{"compound": "C10H24N2O2", "space_group": "P2_1, no. 4", "method": "r2SCAN+rVV10 shifted to the HSE06 gap", "refractive index extrapolated to infinite wavelength": 1.58, "high-frequency dielectric constant": 2.51, "refractive index n (λ = 589 nm)": 1.60, "optical anisotropy Δn in the long-wavelength limit": 0.023, "Δn at 589 nm": 0.025, "Abbe's number": 69}
{"compound": "Cs2CdI2Cl2", "space_group": "I4/mmm, no. 139", "method": "r2SCAN+rVV10 shifted to the HSE06 gap", "refractive index extrapolated to infinite wavelength": 1.85, "high-frequency dielectric constant": 3.40, "refractive index n (λ = 589 nm)": 1.90, "optical anisotropy Δn in the long-wavelength limit": 0.081, "Δn at 589 nm": 0.102, "Abbe's number": 23}